DFT results

An O atom (bonded to 2 In and 1 Ga; 1.84 Å from the defect) at an O vacancy holding two H (charge +2; as one H on metal and a hydroxyl; the missing O was bonded to 3 In and 1 Ga; nearest metals In at 2.2 Å, In at 2.2 Å, In at 2.3 Å, Ga at 2.4 Å and In at 3.1 Å) in amorphous multicomponent oxide with In, Ga and Zn cations in a mole ratio of 4:1:1 was studied in LAK on r²SCAN geometries (remark: such values missed their lab check; a learned potential made the glass), where its C_Q(¹⁷O) equals 3.60 MHz.
Within HSE06-D3(BJ)//r²SCAN+rVV10, the reaction Mg* + CF3COOH(g) → Mg(CF3COO)* + H* (on O) at a top Mg atom (originally bonded to 5 O) on adsorbate-free MgO(100) (1.41 nm² surface cell) (remark: not checked against measurements) is found to have a reaction energy of the ligand uptake step of -1.97 eV.
Ti on Ni's site in NiAl (Pm-3m) (rich limits set by the pure elements or spontaneous vacancies, ignoring other compounds) was studied in PBEsol on r²SCAN geometries (remark: not checked against measurements), where its heat of solution of bulk titanium at the Ni-rich limit equals 1.94 eV and its heat of solution of bulk titanium at the Al-rich limit equals 0.83 eV.
a vacuum-separated Hf0.5Zr0.5O2 (111) slab containing 5 cation planes and constructed from the non-centrosymmetric orthorhombic structure (space group Pca2_1) (polar axis c, Hf and Zr in alternate planes, with 1 × (3 O replaced by 2 N) on each face per 45 Å² cell) was studied in LDA on r²SCAN+rVV10 geometries (remark: not checked against measurements), where its energy of the uncleaved crystal above the bulk monoclinic phase (space group P21/c) equals 43.3 meV per cation and its ΔE_vac (P+ surface minus P− surface) equals -1.16 eV.
the gas-phase dissociative ionization e⁻ + SiEt(OMe)2 → SiEt(OMe) + OCH3⁺ (rearranged) + 2 e⁻ was studied in CCSD(T)//ωB97X-D3(BJ) (remark: not checked against measurements), where its thermochemical onset at 0 K equals 10.51 eV.
One impact of a neutral 5 eV Cl atom on fluorinated monoclinic HfO2(-111) at a coverage of 18.3 F nm⁻² (incident along the normal, on a line that passes 1.14 Å from F 1.0 Å above the top and 1.30 Å from Hf 0.5 Å below the top, slab at 0 K) was studied in r²SCAN molecular dynamics (remark: not checked against measurements; one trajectory, not a mean), where its off-normal exit angle of the reflected Cl projectile equals 23 ° and its change in flight direction of the Cl projectile on reflection equals 157 °.
Within r²SCAN+rVV10, tetrakis(ethylmethylamido)hafnium adsorbed on pristine Pt(111) (1.07 nm² supercell) (remark: crowded by its periodic images; its electronic state is in doubt) is found to have a μ_cell(after adsorption) − μ_cell(before adsorption), positive for the positive end outward of 1.13 e Å, an adsorption-induced change in work function, ΔW of -1.92 eV, a ΔE_ZPE of adsorption of 0.07 eV and a harmonic-limit adsorption entropy at 250 °C, 1 bar of -305 J/(mol K).
Within r²SCAN-D4//PBE0-D3(BJ), the gas-phase reaction Fe(dmp)3 → Fe(dmp)2 + dmp (dmp: 3-dimethylaminopropyl) (remark: not checked against measurements; a ground state's spin is unsure) is found to have a bond strength as the dissociation enthalpy at T = 298 K of 156.2 kJ/mol.
A Cr interstitial defect in gallium aluminum nitride (GaAl7N8) (Cm, no. 8) (chemically ordered alloy, growth conditions giving the lowest formation energy, Δμ(Cr) = -0.46 eV with respect to elemental Cr) was studied in r²SCAN with HSE06 band edges (remark: a lower state may be missing; not checked against measurements), where its defect formation energy at the valence band maximum (q = +1) equals 4.22 eV and its defect formation energy at the valence band maximum (q = 0) equals 8.36 eV.
Within PBEsol + dilute-defect thermodynamics, an Al-on-Cu antisite in Cu-Al compound CuAl (C2/m, no. 12) (Cu 4i site having Al as its 1NN at 2.49 Å, cell setting with β = 125°) (remark: not checked against measurements) is found to have a low-temperature effective formation energy at exact stoichiometry of 0.57 eV.
Within PBEsol with a finer k-mesh on r²SCAN+rVV10 geometries, the short-circuited V(110)/Pca2_1-HfO2(001)/V(110) heterostructure (8-cation-plane slab, vanadium in the bcc structure strained in plane to fit the ferroelectric, abrupt interfaces, no domain walls, polarization taken relative to the cubic CaF2-type phase) (remark: the same calculation in HSE06 missed its lab check) is found to have a Φn (P pointing away from the interface) of 1.15 eV, an EC − EF at the interface that the polarisation points towards of 0.86 eV, a Φp (P pointing away from the interface) of 3.22 eV and an EF − EV at the interface that the polarisation points towards of 3.51 eV.
Within scalar-relativistic CCSD(T), an isolated neutral C–As atom pair (energies in the center-of-mass system, classical scattering by the repulsive branch of the lowest state identified) (remark: not checked against measurements) is found to have a cross section for momentum transfer at an energy of 100 eV of 2.28 Å², a cross section for momentum transfer at an energy of 300 eV of 1.25 Å², a cross section for momentum transfer at an energy of 1000 eV of 0.575 Å² and a cross section for momentum transfer at an energy of 3000 eV of 0.242 Å².
pseudomorphic Zr on clean TaC(100) (film thickness of 2 monolayers) was studied in r²SCAN+rVV10, where its work function Φ equals 4.06 eV, its shortest distance between the first layer and substrate C atoms equals 2.32 Å, its magnitude of the Hirshfeld spin population N↑ − N↓ per atom in the top layer equals 0.62 μ_B and its εd − EF (top layer) equals 1.52 eV.
Ru(PF2)2 adsorbed on Ru(0001) was studied in rev-vdW-DF2 (remark: this method missed its lab check), where its formation energy taking Ru(s), HF(g), PH3(g) and H2(g) as the reference states equals -4.44 eV.
the gas-phase dissociation Si(SiH3)Cl → SiCl + SiH3 was studied in ωB97M-V//ωB97X-D3(BJ) (remark: not checked against measurements), where its ΔE_diss(0 K) equals 2.47 eV.
Within RPBE//r²SCAN+rVV10, the reaction H(g) + H* → H2(g) (abstraction by a radical) at a surface Si atom on H-covered 4H-SiC(11-20) (1.07 nm² surface cell) (remark: r2SCAN+rVV10 missed its lab check on barriers; no saddle was found) is found to have a max(Ej − Ei) over all states i and later states j of the reaction path, including the desorbed state of 0.00 eV.